Relaxed structures from a DFT study of interstitial Cu at the Sb core of the 30° Shockley partial in GaSb (F-43m)

They can include metastable forms and reference structures, such as a clean host or a free molecule. Learned potentials proposed many of the starting structures, and made any amorphous part.

The defect in the dipole's cell (CuGa288Sb288, charge +3), relaxed in r2SCAN:
577
Lattice="23.1983 -21.2788 1.0439 21.9976 21.2788 -0.9209 0 0 17.3492" pbc="T T T"
Sb 13.519 10.179 -0.394
Ga 16.042 11.052 -0.257
Ga 31.081 11.086 -0.315
Sb 18.602 6.637 -0.206
Sb 26.134 6.626 -0.17
Ga 21.113 7.511 -0.17
Ga 28.628 7.511 -0.226
Sb 21.088 10.169 -0.185
Sb 28.599 10.167 -0.229
Ga 23.595 11.049 -0.178
Sb 16.071 13.719 -0.228
Ga 18.592 14.595 -0.155
Ga 26.106 14.598 -0.168
Ga 18.663 3.98 -0.131
Ga 26.206 3.972 -0.111
Sb 23.604 13.709 -0.138
Sb 18.661 17.255 -0.062
Sb 26.152 17.257 -0.085
Ga 21.182 18.153 -0.036
Sb 13.884 -0.445 0.131
Ga 16.372 0.44 0.086
Ga 14.006 -3.104 0.28
Ga 29.067 -3.102 0.261
Sb 34.226 -3.88 0.429
Ga 11.582 -6.692 0.539
Ga 34.211 -6.57 0.532
Sb 11.537 -4.037 0.494
Sb 9.082 -7.553 0.646
Ga 6.652 -3.119 0.763
Ga 36.77 -3.042 0.919
Sb 6.791 -0.451 0.939
Ga 4.325 0.459 1.059
Cu 10.916 -1.175 1.233
Sb 44.588 -0.458 1.18
Ga 42.115 0.449 1.247
Sb 4.582 3.116 1.305
Sb 36.936 -0.395 1.412
Ga 7.128 3.991 1.369
Sb 7.188 6.655 1.474
Ga 37.318 4.057 1.613
Sb 37.36 6.695 1.657
Ga 9.725 7.497 1.682
Ga 12.258 11.094 1.748
Sb 12.325 3.027 1.819
Sb 34.835 3.216 1.818
Ga 32.362 7.568 1.794
Sb 32.346 10.21 1.826
Ga 14.842 3.95 1.944
Sb 14.802 6.62 1.858
Sb 29.89 6.636 1.933
Ga 17.319 7.508 1.949
Sb 17.308 10.172 1.925
Ga 27.344 11.043 1.948
Ga 29.949 3.978 1.999
Sb 22.376 6.627 2.006
Ga 24.877 7.505 1.999
Sb 24.846 10.161 1.988
Ga 19.823 11.05 1.98
Sb 19.841 13.712 2.019
Sb 27.34 13.697 1.989
Ga 22.352 14.597 2.037
Sb 32.522 -0.441 2.122
Sb 19.944 3.094 2.057
Sb 27.465 3.085 2.059
Ga 22.446 3.972 2.071
Sb 22.409 17.257 2.129
Ga 24.916 18.158 2.105
Sb 25.133 -0.456 2.203
Ga 20.11 0.444 2.221
Ga 27.625 0.43 2.162
Ga 22.767 -17.265 2.341
Sb 17.628 -0.446 2.263
Ga 12.551 0.41 2.318
Sb 20.262 -18.164 2.377
Sb 22.838 -14.609 2.429
Ga 25.35 -13.725 2.439
Sb 20.333 -7.518 2.449
Ga 22.835 -6.64 2.436
Sb 22.772 -3.985 2.361
Ga 17.744 -3.1 2.379
Ga 25.275 -3.109 2.37
Ga 17.853 -13.702 2.489
Sb 17.859 -11.053 2.515
Sb 25.374 -11.066 2.471
Ga 20.358 -10.171 2.469
Ga 27.89 -10.191 2.519
Sb 27.881 -7.529 2.49
Ga 15.319 -6.645 2.521
Sb 15.255 -3.991 2.455
Sb 30.354 -3.984 2.471
Ga 32.862 -3.061 2.529
Ga 12.852 -10.212 2.639
Ga 30.396 -6.646 2.573
Sb 32.946 -11.099 2.678
Sb 12.842 -7.568 2.675
Sb 35.478 -7.502 2.734
Ga 34.808 0.702 2.661
Ga 7.832 -6.695 2.835
Ga 10.304 -3.15 2.758
Sb 7.839 -4.05 2.912
Ga 38.009 -6.656 2.973
Sb 38.065 -3.991 3.064
Ga 8.051 0.448 3.121
Ga 40.611 -3.127 3.156
Sb 3.061 -0.45 3.206
Ga 0.585 0.456 3.271
Sb 40.886 -0.472 3.401
Ga 38.417 0.391 3.513
Sb 8.389 3.082 3.547
Sb 10.391 -0.599 3.656
Sb 38.539 3.083 3.729
Ga 36.114 7.566 3.838
Ga 10.967 3.878 3.91
Sb 10.99 6.572 3.885
Sb 13.517 10.178 3.943
Ga 33.629 4.167 3.977
Sb 33.595 6.777 3.977
Ga 13.509 7.495 3.999
Ga 31.092 11.054 4.018
Sb 16.16 3.081 4.149
Sb 18.601 6.633 4.131
Ga 28.635 7.512 4.107
Sb 28.6 10.164 4.106
Ga 16.037 11.057 4.081
Sb 16.06 13.728 4.113
Sb 23.715 3.086 4.248
Sb 31.211 3.089 4.151
Ga 18.665 3.977 4.206
Ga 26.206 3.966 4.224
Sb 26.142 6.622 4.164
Ga 21.11 7.509 4.167
Sb 21.087 10.167 4.15
Ga 23.593 11.048 4.158
Sb 23.601 13.707 4.197
Ga 18.582 14.597 4.189
Ga 26.102 14.596 4.169
Ga 31.279 0.403 4.303
Sb 18.64 17.258 4.289
Sb 26.147 17.255 4.254
Ga 21.159 18.155 4.308
Sb 28.809 -0.46 4.382
Sb 21.396 -0.448 4.384
Ga 16.377 0.438 4.428
Ga 23.883 0.434 4.365
Sb 24 -18.159 4.507
Ga 26.523 -17.262 4.52
Sb 19.017 -3.987 4.545
Ga 21.51 -3.101 4.52
Sb 13.9 -0.463 4.501
Ga 19.02 -17.269 4.56
Sb 19.088 -14.611 4.642
Sb 26.6 -14.604 4.612
Ga 21.588 -13.721 4.603
Sb 21.605 -11.064 4.635
Ga 24.112 -10.183 4.635
Sb 24.093 -7.526 4.614
Ga 26.604 -6.654 4.644
Ga 19.081 -6.639 4.619
Sb 26.546 -3.997 4.56
Ga 14.021 -3.118 4.639
Ga 29.052 -3.107 4.604
Ga 29.126 -13.729 4.679
Sb 29.16 -11.062 4.702
Ga 16.61 -10.175 4.692
Sb 16.587 -7.525 4.677
Sb 14.122 -11.077 4.785
Ga 31.685 -10.185 4.822
Sb 31.699 -7.504 4.765
Sb 34.246 -3.882 4.763
Ga 11.59 -6.725 4.867
Ga 34.218 -6.571 4.866
Sb 11.571 -4.086 4.868
Sb 9.088 -7.579 4.98
Ga 6.642 -3.108 5.111
Ga 36.813 -3.083 5.237
Ga 34.89 0.697 5.175
Sb 6.752 -0.435 5.268
Ga 4.294 0.47 5.396
Sb 44.516 -0.455 5.548
Ga 42.035 0.45 5.633
Sb 4.573 3.122 5.644
Sb 37.177 -0.463 5.696
Ga 7.124 3.992 5.706
Sb 7.185 6.654 5.814
Ga 37.342 4.06 5.904
Sb 37.369 6.697 5.988
Ga 9.722 7.496 6.017
Sb 34.873 3.197 6.074
Ga 12.255 11.095 6.085
Sb 12.318 3.012 6.156
Sb 14.799 6.612 6.193
Ga 32.356 7.571 6.179
Sb 32.346 10.207 6.183
Ga 14.842 3.941 6.278
Ga 29.942 3.979 6.3
Sb 22.379 6.627 6.341
Sb 29.883 6.635 6.273
Ga 17.317 7.503 6.284
Ga 24.88 7.503 6.331
Sb 17.306 10.167 6.258
Sb 24.844 10.157 6.323
Ga 19.822 11.043 6.316
Ga 27.342 11.033 6.284
Sb 27.332 13.685 6.324
Sb 32.743 -0.384 6.405
Sb 19.953 3.094 6.391
Sb 27.459 3.084 6.399
Ga 22.452 3.973 6.407
Sb 19.841 13.704 6.352
Ga 22.349 14.592 6.372
Ga 24.903 18.154 6.435
Ga 20.155 0.446 6.543
Ga 27.58 0.428 6.543
Sb 22.401 17.25 6.46
Sb 17.686 -0.453 6.57
Sb 25.103 -0.459 6.567
Sb 20.245 -18.163 6.721
Ga 22.753 -17.262 6.684
Sb 22.769 -3.988 6.703
Ga 17.771 -3.107 6.714
Ga 25.271 -3.112 6.71
Ga 12.608 0.397 6.69
Sb 22.831 -14.605 6.769
Ga 17.86 -13.701 6.821
Ga 25.343 -13.717 6.78
Sb 25.373 -11.058 6.809
Ga 20.359 -10.172 6.808
Sb 20.333 -7.52 6.791
Sb 27.889 -7.518 6.827
Ga 22.834 -6.642 6.777
Sb 15.291 -4.014 6.789
Sb 30.377 -3.96 6.803
Sb 17.861 -11.052 6.854
Ga 27.891 -10.181 6.859
Ga 15.336 -6.667 6.856
Ga 30.408 -6.629 6.907
Ga 32.891 -3.023 6.851
Sb 32.944 -11.1 7.016
Ga 12.864 -10.253 6.97
Sb 12.868 -7.622 6.984
Sb 35.472 -7.501 7.076
Ga 10.33 -3.278 7.091
Ga 7.824 -6.715 7.161
Sb 7.827 -4.074 7.245
Ga 38 -6.653 7.324
Sb 38.043 -3.985 7.431
Ga 40.584 -3.114 7.508
Sb 3.039 -0.455 7.53
Ga 7.93 0.467 7.485
Ga 0.583 0.463 7.593
Sb 10.306 -0.676 7.665
Sb 40.764 -0.449 7.795
Ga 38.275 0.483 7.947
Sb 8.395 3.082 7.884
Sb 38.505 3.147 8.082
Ga 10.983 3.883 8.25
Sb 10.988 6.574 8.22
Ga 36.118 7.545 8.181
Ga 33.641 4.006 8.293
Sb 33.628 6.663 8.306
Ga 13.51 7.496 8.333
Sb 13.517 10.178 8.278
Ga 28.627 7.503 8.448
Sb 28.597 10.156 8.444
Ga 16.041 11.05 8.417
Ga 31.08 11.066 8.356
Sb 16.067 13.718 8.447
Sb 16.173 3.087 8.481
Sb 31.176 3.114 8.48
Ga 18.675 3.982 8.539
Sb 18.606 6.638 8.467
Sb 26.133 6.623 8.504
Ga 21.116 7.511 8.503
Sb 21.087 10.168 8.489
Ga 23.593 11.046 8.495
Sb 23.596 13.704 8.535
Ga 18.588 14.593 8.521
Ga 26.096 14.589 8.503
Ga 31.403 0.468 8.552
Sb 23.714 3.085 8.589
Ga 26.206 3.969 8.563
Sb 26.126 17.246 8.584
Sb 18.651 17.254 8.614
Ga 21.168 18.153 8.643
Sb 28.91 -0.451 8.684
Sb 21.37 -0.449 8.743
Ga 16.469 0.449 8.726
Ga 23.852 0.432 8.723
Sb 23.999 -18.156 8.842
Sb 14.026 -0.481 8.785
Ga 19.012 -17.263 8.907
Ga 26.519 -17.254 8.856
Sb 26.598 -14.599 8.949
Ga 21.583 -13.719 8.946
Sb 19.019 -3.99 8.892
Sb 26.555 -3.988 8.897
Ga 21.51 -3.103 8.862
Ga 29.066 -3.103 8.937
Sb 19.08 -14.605 8.985
Ga 29.125 -13.731 9.019
Sb 21.605 -11.061 8.976
Sb 29.159 -11.063 9.04
Ga 16.604 -10.188 9.033
Ga 24.113 -10.18 8.976
Sb 16.584 -7.537 9.024
Sb 24.098 -7.522 8.953
Ga 19.077 -6.643 8.962
Ga 26.61 -6.647 8.981
Ga 14.045 -3.144 8.96
Sb 14.115 -11.092 9.136
Sb 31.693 -7.503 9.104
Sb 34.226 -3.879 9.104
Ga 31.683 -10.184 9.158
Ga 11.617 -6.828 9.172
Ga 34.21 -6.568 9.207
Sb 11.633 -4.214 9.154
Sb 9.085 -7.579 9.309
Ga 6.616 -3.127 9.432
Ga 36.77 -3.041 9.595
Sb 6.659 -0.451 9.611
Ga 4.219 0.482 9.731
Sb 44.56 -0.459 9.875
Ga 42.094 0.451 9.934
Sb 4.569 3.124 9.979
Ga 7.13 3.981 10.047
Sb 36.939 -0.394 10.088
Sb 7.185 6.647 10.152
Ga 37.318 4.058 10.295
Sb 37.359 6.696 10.346
Ga 9.721 7.497 10.353
Ga 12.257 11.094 10.421
Sb 12.363 3.044 10.482
Sb 34.835 3.216 10.497
Sb 14.813 6.635 10.526
Ga 32.362 7.564 10.47
Sb 32.347 10.203 10.5
Sb 10.362 -0.677 10.627
Ga 14.87 3.973 10.611
Sb 29.889 6.632 10.608
Ga 17.329 7.516 10.621
Sb 17.312 10.178 10.598
Ga 27.343 11.038 10.619
Sb 19.947 3.095 10.731
Sb 27.464 3.085 10.736
Ga 22.448 3.972 10.745
Ga 29.949 3.976 10.675
Sb 22.377 6.627 10.68
Ga 24.878 7.504 10.673
Sb 24.846 10.158 10.661
Ga 19.827 11.053 10.654
Sb 19.841 13.713 10.693
Sb 27.338 13.69 10.654
Ga 22.351 14.596 10.712
Sb 32.523 -0.44 10.799
Ga 27.624 0.43 10.842
Sb 22.402 17.254 10.803
Ga 24.907 18.154 10.775
Sb 25.133 -0.456 10.888
Sb 17.642 -0.448 10.94
Ga 12.734 0.43 10.887
Ga 20.119 0.445 10.903
Ga 22.757 -17.26 11.022
Sb 22.774 -3.985 11.043
Ga 25.277 -3.109 11.048
Sb 20.254 -18.163 11.055
Sb 22.833 -14.606 11.107
Ga 25.344 -13.721 11.121
Sb 25.371 -11.062 11.149
Ga 20.357 -10.172 11.149
Sb 20.334 -7.519 11.132
Ga 22.836 -6.64 11.115
Sb 15.288 -4.011 11.133
Sb 30.353 -3.983 11.147
Ga 17.767 -3.103 11.056
Ga 17.852 -13.703 11.168
Sb 17.858 -11.054 11.198
Ga 27.887 -10.187 11.197
Sb 27.88 -7.527 11.166
Ga 15.328 -6.663 11.197
Ga 30.395 -6.645 11.249
Ga 10.342 -3.261 11.248
Ga 32.861 -3.06 11.205
Ga 12.861 -10.238 11.322
Sb 12.856 -7.604 11.349
Ga 34.809 0.702 11.338
Sb 32.944 -11.098 11.351
Sb 35.477 -7.502 11.408
Ga 7.832 -6.709 11.493
Ga 38.008 -6.656 11.648
Sb 7.846 -4.067 11.55
Sb 38.063 -3.991 11.741
Ga 8.12 0.441 11.673
Ga 40.609 -3.128 11.836
Sb 3.042 -0.457 11.897
Ga 0.571 0.458 11.963
Sb 40.88 -0.473 12.089
Ga 38.413 0.39 12.197
Sb 8.442 3.063 12.202
Sb 38.538 3.082 12.41
Ga 36.11 7.578 12.528
Ga 11.009 3.892 12.577
Sb 10.999 6.582 12.552
Sb 13.52 10.183 12.617
Ga 33.629 4.17 12.655
Sb 33.594 6.781 12.656
Ga 13.518 7.502 12.67
Ga 31.094 11.059 12.69
Sb 16.158 3.094 12.822
Sb 31.211 3.09 12.828
Sb 18.602 6.635 12.805
Sb 26.141 6.623 12.84
Ga 21.112 7.51 12.842
Ga 28.635 7.515 12.782
Sb 21.089 10.168 12.825
Sb 28.601 10.167 12.78
Ga 23.596 11.049 12.832
Ga 16.041 11.061 12.756
Sb 16.062 13.731 12.788
Ga 26.11 14.596 12.838
Sb 23.712 3.086 12.925
Ga 18.668 3.977 12.88
Ga 26.205 3.967 12.9
Sb 23.607 13.708 12.869
Ga 18.586 14.598 12.866
Sb 26.158 17.255 12.914
Ga 23.872 0.434 13.049
Ga 31.279 0.405 12.979
Sb 18.645 17.259 12.966
Ga 21.165 18.154 12.988
Sb 13.854 -0.472 13.128
Sb 28.81 -0.46 13.06
Sb 21.382 -0.446 13.075
Ga 16.334 0.446 13.071
Sb 23.998 -18.158 13.182
Ga 19.017 -17.268 13.24
Ga 26.523 -17.262 13.199
Sb 19.016 -3.983 13.232
Sb 26.546 -3.996 13.238
Ga 21.509 -3.099 13.201
Sb 19.086 -14.611 13.321
Sb 26.6 -14.604 13.289
Ga 21.586 -13.721 13.284
Sb 21.604 -11.063 13.315
Ga 24.111 -10.182 13.315
Sb 24.094 -7.526 13.293
Ga 26.604 -6.652 13.321
Ga 19.076 -6.636 13.3
Ga 14.018 -3.125 13.285
Ga 29.053 -3.106 13.281
Ga 29.127 -13.731 13.355
Sb 29.161 -11.064 13.376
Ga 16.606 -10.172 13.374
Sb 16.581 -7.523 13.365
Sb 31.699 -7.505 13.44
Sb 34.245 -3.883 13.439
Sb 14.115 -11.062 13.486
Ga 31.686 -10.185 13.496
Ga 11.573 -6.687 13.493
Ga 34.218 -6.572 13.541
Sb 11.55 -4.04 13.45
Sb 9.083 -7.573 13.645
Ga 6.663 -3.132 13.758
Ga 36.811 -3.084 13.913
Sb 6.899 -0.467 13.884
Ga 34.888 0.698 13.853
Ga 4.407 0.452 14.014
Sb 44.523 -0.457 14.241
Ga 42.041 0.449 14.318
Sb 4.599 3.11 14.305
Sb 37.172 -0.465 14.376
Ga 7.149 3.97 14.368
Sb 7.197 6.64 14.477
Ga 37.34 4.062 14.583
Sb 37.368 6.699 14.668
Ga 9.729 7.494 14.69
Sb 12.336 3.05 14.826
Sb 34.873 3.198 14.75
Ga 12.258 11.094 14.761
Sb 14.807 6.63 14.869
Sb 29.885 6.643 14.948
Ga 32.357 7.585 14.855
Sb 17.313 10.175 14.933
Sb 32.343 10.225 14.861
Ga 14.853 3.964 14.956
Ga 29.942 3.985 14.975
Sb 22.376 6.625 15.017
Ga 17.324 7.513 14.959
Ga 24.877 7.502 15.007
Sb 24.844 10.157 14.998
Ga 19.829 11.05 14.991
Ga 27.341 11.035 14.958
Sb 19.851 13.71 15.027
Sb 27.333 13.686 14.998
Ga 22.361 14.597 15.046
Sb 32.742 -0.385 15.081
Sb 19.943 3.095 15.07
Sb 27.46 3.087 15.075
Ga 22.445 3.97 15.084
Sb 22.425 17.256 15.134
Ga 24.934 18.16 15.106
Sb 25.102 -0.458 15.243
Ga 20.097 0.443 15.22
Ga 27.579 0.432 15.219
Sb 17.605 -0.442 15.254
Ga 12.583 0.43 15.268
Sb 20.249 -18.164 15.398
Ga 22.758 -17.264 15.362
Sb 22.833 -14.608 15.446
Sb 22.768 -3.986 15.382
Ga 17.746 -3.095 15.387
Ga 25.27 -3.11 15.387
Ga 17.859 -13.698 15.499
Ga 25.346 -13.72 15.458
Sb 25.376 -11.061 15.485
Sb 17.859 -11.049 15.534
Ga 20.357 -10.17 15.486
Ga 27.893 -10.182 15.534
Sb 20.331 -7.517 15.47
Sb 27.891 -7.518 15.502
Ga 15.313 -6.645 15.531
Ga 22.833 -6.64 15.454
Sb 15.262 -3.992 15.464
Sb 30.378 -3.961 15.478
Ga 32.891 -3.023 15.526
Ga 30.41 -6.63 15.582
Ga 10.302 -3.223 15.641
Sb 32.947 -11.101 15.689
Ga 12.843 -10.178 15.655
Sb 12.819 -7.526 15.671
Sb 35.474 -7.502 15.751
Ga 7.825 -6.715 15.834
Sb 7.831 -4.078 15.91
Ga 38.002 -6.654 15.999
Sb 38.046 -3.986 16.107
Ga 8.037 0.462 16.134
Ga 40.587 -3.116 16.183
Sb 10.385 -0.671 16.182
Sb 3.139 -0.451 16.182
Ga 0.655 0.454 16.255
Sb 40.764 -0.451 16.473
Ga 38.275 0.481 16.623
Sb 8.407 3.084 16.559
Sb 38.508 3.143 16.755
Ga 10.983 3.885 16.926
Sb 10.992 6.577 16.896
Ga 36.112 7.565 16.851
Ga 33.641 4.011 16.967
Sb 33.627 6.669 16.979
Ga 13.512 7.498 17.012
Ga 31.403 0.471 17.225
Sb 16.158 3.086 17.163
Sb 31.177 3.117 17.154
Sb 23.712 3.086 17.263
Sb 28.912 -0.45 17.357
Sb 21.35 -0.448 17.407
Ga 23.838 0.433 17.392
Sb 24.017 -18.161 17.512
Ga 26.539 -17.27 17.525
Ga 21.496 -3.101 17.536
Ga 19.015 -17.264 17.581
Sb 26.609 -14.611 17.619
Ga 21.586 -13.72 17.62
Sb 21.608 -11.062 17.649
Ga 24.115 -10.18 17.65
Sb 24.1 -7.523 17.626
Ga 19.066 -6.636 17.633
Sb 19.001 -3.982 17.563
Sb 26.557 -3.988 17.571
Sb 19.083 -14.607 17.658
Ga 29.135 -13.737 17.683
Sb 29.163 -11.068 17.71
Ga 16.598 -10.175 17.708
Sb 16.569 -7.523 17.695
Ga 26.612 -6.647 17.655
Sb 14.103 -11.065 17.802
Ga 31.686 -10.187 17.832
Sb 31.695 -7.506 17.778
